{"formula": "Ti2CuAl3", "sg": "P63/mmc", "xc": "DFT-r2SCAN", "D(E) averaged from about 0.4 eV below to about 0.4 eV above E_F [states/eV per atom]": 0.533, "spin polarisation in the vicinity of the Fermi level [%]": -32.05, "maximum atom-resolved spin moment [μB]": 0.728}